Calculated properties

Q: What does transition-state theory on rev-vdW-DF2//r²SCAN+rVV10 give for the reaction O-[C5H13O2Si]* + Ru(EtCp)(dmpd) → O-Ru(EtCp)* + [C5H13O2Si]dmpd (Ru(EtCp)(dmpd) = (2,4-dimethylpentadienyl)(ethylcyclopentadienyl)ruthenium) at a full inhibitor layer of trimethoxy(propyl)silane (bound by Si(nPr)(OMe)3 + H* → SiC5H13O2* + CH4O; 2.8 per nm²), less one molecule per cell, on amorphous SiO2 with 4.1 OH per 100 Å² of surface (surface cell area 1.45 nm², p = 10 Pa) (remark: not checked against measurements; a higher saddle may lie on the way; from a constrained structure, not a true saddle; one patch of a glass that a learned potential made; the separated products may be too high; the slab has a lower form; with estimated vibrations)?
A: The log10 of the net rate per site in s⁻¹, ignoring competing reactions (150 °C) is -28.7, the log10 of the net rate per site in s⁻¹, ignoring competing reactions (250 °C) is -23.4 and the log10 of the net rate per site in s⁻¹, ignoring competing reactions (350 °C) is -20.0.

Task: estimate the PBEsol result for a single Ni adatom on Si(100)-(2×1), with one H on each dimer atom (remark: the same calculation in r2SCAN+rVV10 missed its lab check on metal adatoms; the adatom is metastable, as it's lower once it enters or rearranges the surface; it lies within the top layers, so is no ordinary adatom).
Answer: adsorption energy from the free atom (negative if bound) -5.031 eV

Task: estimate the ωB97M(2)//PBE0-D3(BJ) result for the gas-phase reaction PtMe2(cod) → PtMe(cod) + Me (cod: 1,5-cyclooctadiene) (remark: not checked against measurements).
Answer: bond dissociation enthalpy at 298 K 309.3 kJ/mol

Q: What does r²SCAN-D4//ωB97X-D3(BJ) give for gaseous Mo(SiH3O)(OH)I2 (remark: the singlet is spin-contaminated, so the true gap may be twice this)?
A: The energy of the singlet relative to the triplet is 39.0 kJ/mol.

Q: What does LDA give for polar orthorhombic (Pca21) HfO2 ((101) film at -3% biaxial strain, uniform polarization reversal through the tetragonal structure) (remark: not checked against measurements; the tetragonal structure is no minimum here, so the path may pass by others)?
A: The switching barrier is 66.8 meV per formula unit and the spontaneous polarization (half the charge switched along c) is 62.8 μC/cm².

Task: estimate the PBEsol on r²SCAN geometries result for the I_2 stacking fault on (0001) in aluminium nitride (P63mc, No. 186).
Answer: fault energy 196 mJ/m²

Task: estimate the r2SCAN result for a stack of amorphous Al2O3 between TiN(001) electrodes (interface 2) (remark: one small model of the interface; the same calculation in HSE06 failed its lab check).
Answer: electron barrier from the Fermi level to the oxide's CBM 0.77 eV

Q: What does r2SCAN give for an adatom of titanium on the FeB-type TiSi(001) surface terminated by both Si and Ti atoms (most stable bulk-truncated termination) (remark: not checked against measurements; its lowest form is Ti on Si's site plus Si adatom; a lower path may exist; may include the magnetism of the slab's underside; uses lower magnetic states in which it wasn't relaxed; this ideal face wouldn't be stable in equilibrium)?
A: The Vineyard attempt frequency (across [010]) is 8.2 THz and the magnitude of the saddle's imaginary frequency (across [010]) is 3.5 THz.

Q: What does HSE06 give for Te at the O position (Te_O) in monoclinic zirconium(IV) oxide (3-fold Zr-coordinated O site, mean distance 2.09 Å, total magnetic moment 1 μB for q = +3 and 0 μB for q = +2, metastable configuration for q = +3) (remark: it has rearranged away from the named sites; one charge is never the lowest (negative U); such values missed their lab check)?
A: The emission width at 0 K (electron capture at charge +3) is 0.52 eV.

Task: estimate the HSE06 result for Hf at the Cd position (Hf_Cd) in cadmoselite (cadmium(II) selenide).
Answer: distance from the Hf atom to its nearest neighbour, Se (charge +2) 2.54 Å and displacement of the Hf atom from the lattice site (charge +2) 0.03 Å

Task: estimate the rev-vdW-DF2//r²SCAN+rVV10 result for the reaction N-H* + SiCl4 → N-SiCl3* + HCl (first ligand exchange) on NH2/NH-terminated β-Si3N4(0001) (6.0 NH2 nm⁻², 6.0 NH nm⁻²) (in-plane supercell area 1.50 nm²) (remark: not checked against measurements).
Answer: adsorption energy before reaction (negative if bound) -0.36 eV, reaction energy (from the separated reactants to the separated products) -0.29 eV, reaction energy (from the separated reactants to the adsorbed products, before desorption) -0.15 eV and desorption energy of the gaseous product -0.14 eV

Q: What does r²SCAN-D4//ωB97X-D3(BJ) give for gaseous MnF2⁻ (quintet, anion of: manganese difluoride)?
A: The electronic energy of the septet relative to the quintet is 0.31 eV.

Task: estimate the PBEsol on HSE06 geometries result for Ni on In's site in bixbyite In2O3 (Ia-3) (charge 0, spin 1/2, on the In site with 6 O at a mean 2.18 Å, about Ci symmetry, nucleus: In with 6 O at 2.14 to 2.27 Å, 3.3 Å from the atom with the most spin, mean of 2 alike) (remark: the isotropic part lacks core polarization).
Answer: isotropic ¹¹⁵In hyperfine coupling a -23.5 MHz and axial ¹¹⁵In hyperfine coupling b (A∥ = a + 2b) 0.68 MHz

Task: estimate the RPBE//r²SCAN+rVV10 result for the reaction Hf(NEtMe)4 → C12H31HfN4* + H* (by C-H scission; Hf(NEtMe)4 = tetrakis(ethylmethylamido)hafnium) on clean (111) facet of Pt (in-plane cell area 1.07 nm²) (remark: r2SCAN+rVV10 missed its lab check on barriers; crowded by its periodic images; its electronic state is in doubt).
Answer: activation barrier (from the adsorbed state) 0.79 eV and transition-state energy (relative to the separated reactants) 1.16 eV

Task: estimate the scalar-relativistic CCSD(T) result for a pair of neutral Se and Lu atoms in vacuum (zero of energy at infinitely separated atoms, lowest electronic state obtained) (remark: not checked against measurements).
Answer: interaction energy (2 Å apart) -2.141 eV and interaction energy (2.2 Å apart) -4.084 eV

Task: estimate the rev-vdW-DF2 result for gaseous Ti(C14H19)Cl3 (C14H19 has SMILES CC1=C(C)C(C)c2c1c(C)[c-](C)c2C) (from the crystal with space group P212121, 4 formula units per primitive cell).
Answer: dipole moment 6.00 D, mean Ti-Cl bond length 2.241 Å and mean Ti-C bond length 2.370 Å

Task: estimate the binary-encounter-Bethe (BEB) theory on Hartree-Fock orbitals with an ωB97M-V threshold result for gaseous SnF(OH)2 (name: fluorodihydroxotin) (remark: not checked against measurements).
Answer: peak total electron-impact ionization cross section 7.46 Å² and electron energy at the peak of the ionization cross section 92 eV

Task: estimate the LDA result for an antiparallel bilayer of PtSe2 on SnS2 sliding from AbC AcB to AbC BaC stacking (sites lettered from the bottom, anions in capitals, strained to a common lattice) (remark: not checked against measurements; rough, as the gap is nearly or fully closed; the LDA lacks long-range dispersion).
Answer: interlayer binding energy (in AbC AcB stacking) 12.69 meV/Å²

Task: estimate the HSE06 on r²SCAN+rVV10 geometries result for a free-standing wurtzite (P6_3mc) GaN(11-20) slab with 5 cation layers (clean surface) (remark: not checked against measurements).
Answer: surface energy (mean of both faces) 1.88 J/m², energy relative to the bulk wurtzite (P63mc) phase 670.0 meV per cation and magnitude of the difference between its faces' vacuum levels 0.00 eV

Task: estimate the optB88-vdW//rev-vdW-DF2 result for the bond-breaking step that turns adsorbed CH4 into adsorbed CH3 plus hydrogen adatom on Al/Ni-terminated NiAl(110) (remark: not checked against measurements).
Answer: reaction energy (each species adsorbed separately) 0.72 eV

Q: What does transition-state theory on rev-vdW-DF2//r²SCAN+rVV10 give for the reaction H2O → OH* + H* (dissociative adsorption) on (0001) face of ruthenium with 0.25 monolayer of atomic oxygen in a (2×2) superstructure on threefold hcp sites (in-plane supercell area 1.01 nm²) (remark: r2SCAN+rVV10 missed its lab check on barriers)?
A: The log10 of the rate of crossing the barrier in s⁻¹ (from the gas at 1 Torr, per free site, 100 °C) is 4.3, the log10 of the rate of crossing the barrier in s⁻¹ (from the gas at 1 Torr, per free site, 200 °C) is 3.9, the log10 of the rate of crossing the barrier in s⁻¹ (from the gas at 1 Torr, per free site, 300 °C) is 3.7, the log10 of the rate of crossing the barrier in s⁻¹ (from the gas at 1 Torr, per free site, 400 °C) is 3.6, the log10 of the rate constant of crossing the barrier in s⁻¹ (from the adsorbed state, 100 °C) is 4.4 and the log10 of the rate constant of crossing the barrier in s⁻¹ (from the adsorbed state, 200 °C) is 6.1.

Task: estimate the r2SCAN result for the polar orthorhombic Pca2_1 phase of HfO2 with 12.5% of its cations replaced by Al clustered on neighbouring sites and 3.12% of its O sites vacant for charge compensation (unstressed, Hf28Al4O62 simulation cell, uniform polarization switching through a tetragonal intermediate structure) (remark: the same calculation in r2SCAN+rVV10 missed its lab check; the tetragonal structure is distorted; real films switch at far lower fields).
Answer: intrinsic coercive field from the path's steepest slope (forward) 28.4 MV/cm and intrinsic coercive field from the path's steepest slope (backward) 23.8 MV/cm

Q: What does B2GP-PLYP-D3(BJ)//ωB97X-D3(BJ) give for the gas-phase dissociation SnCl4(NMe3) → SnCl3(NMe3) + Cl (remark: not checked against measurements)?
A: The bond dissociation energy at 0 K is 3.28 eV.

Q: What does r²SCAN-D4//ωB97X-D3(BJ) give for vapor-phase C2H5 splitting into neutral CH3 and CH2 fragments (parent molecule: ethyl radical) (remark: not checked against measurements)?
A: The bond dissociation energy at 0 K is 4.03 eV.

Q: What does ωB97M-V//ωB97X-D3(BJ) give for the gas-phase dissociative electron attachment e⁻ + POCl2 → POCl + Cl⁻ (remark: not checked against measurements)?
A: The thermochemical threshold energy at 0 K is -2.02 eV.

Task: estimate the LDA result for TiO2 (anatase) ((100) film at +2% biaxial strain, space group Imma, the ideal anatase cell's axes) (remark: the same calculation in r2SCAN+rVV10 missed its lab check; r2SCAN+rVV10 missed a lab check of how strain shifts anatase's soft mode).
Answer: soft-mode frequency along a 275 cm-1, soft-mode frequency along b 194 cm-1, soft-mode frequency along c 332 cm-1, soft-mode share of the ionic permittivity along a 0.66, soft-mode share of the ionic permittivity along b 0.89 and soft-mode share of the ionic permittivity along c 0.99

Q: What does scalar-relativistic r²SCAN give for a pair of neutral P and Ca atoms in vacuum (lowest state found, φ defined by V(r) = (Z_1Z_2e²/4πε_0r)φ(r)) (remark: not checked against measurements)?
A: The screening function (1 Å apart) is 0.0186, the screening function (1.1 Å apart) is 0.0130, the screening function (1.2 Å apart) is 0.00910, the screening function (1.3 Å apart) is 0.00643, the screening function (1.4 Å apart) is 0.00460 and the screening function (1.5 Å apart) is 0.00328.

Task: estimate the ωB97M-V/C-PCM//B3LYP-D4 result for HF-mediated Ge–O bond scission in the GeO2 model cluster Ge(OH)3-OGe(OH)3 in water (explicit solvation by 3 further H2O, 1 mol dm⁻³ etchant, by an associative mechanism) (remark: this method missed its lab check).
Answer: Gibbs energy of the reactant complex relative to the separated reactants (25 °C) 14.6 kJ/mol, Gibbs energy of the first transition state relative to the separated reactants (Ge-F forms, 25 °C) 34.0 kJ/mol, Gibbs energy of the first intermediate relative to the separated reactants (adduct, 25 °C) 21.3 kJ/mol, Gibbs energy of the second intermediate relative to the separated reactants (adduct, 25 °C) 1.8 kJ/mol, Gibbs energy of the third transition state relative to the separated reactants (Ge-O breaks, 25 °C) 15.1 kJ/mol and Gibbs energy of the product complex relative to the separated reactants (25 °C) 9.4 kJ/mol

Q: What does a collision-limit estimate on r²SCAN-D4//PBE0-D3(BJ) give for the gas-phase reaction Cu(tfac) → Cu + tfac (tfac: trifluoroacetylacetonato) (remark: not checked against measurements)?
A: The log10 of an upper bound on the high-pressure rate constant in s⁻¹ (200 °C) is -21.9, the log10 of an upper bound on the high-pressure rate constant in s⁻¹ (300 °C) is -15.1 and the log10 of an upper bound on the high-pressure rate constant in s⁻¹ (400 °C) is -10.3.

Q: What does r²SCAN + T-matrix and Boltzmann transport give for P at the O position (P_O) in IGZO (R3m, No. 160) (1 × 10²⁰ cm⁻³ defects of charge -1 on oxygen sites surrounded by 3 Ga and 1 Zn, ordered structural model, at 300 K within the RTA, phonon scattering by carriers ignored) (remark: this method missed its lab check on dopants that give free carriers; the defect's scattering is probably a little low; the real, disordered material conducts heat much less well)?
A: The phonon frequency (below which 50% of the heat is carried) is 1.3 THz and the phonon mean free path (below which 50% of the heat is carried) is 290 nm.

Task: estimate the HSE06 on r²SCAN geometries result for an H atom (of a hydroxyl; nearest O at 0.973 and 2.27 Å; its O has Zn at 2.10 Å (which has 4 O), In at 2.25 Å (6 O), In at 2.32 Å (6 O)) at interstitial H (charge +1; as a hydroxyl; nearest metals Zn at 2.3 Å, Zn at 2.5 Å, In at 2.5 Å, In at 2.7 Å and In at 2.9 Å) in amorphous InGaZnO_x (In/Ga/Zn molar ratio 5/1/6) (remark: such values missed their lab check, which had only other elements; a learned potential made the glass).
Answer: quadrupole coupling C_Q of ²H 0.279 MHz and field-gradient asymmetry η 0.04

Q: What does RPBE//rev-vdW-DF2 give for the loss of one Br atom from adsorbed BBr3 to the Mo(111) surface, leaving BBr2* and Br* (remark: a reactant or product has no intact minimum)?
A: The activation barrier from the adsorbed reactant is 0.00 eV and the energy of the transition state relative to the gas-phase reactant is -1.93 eV.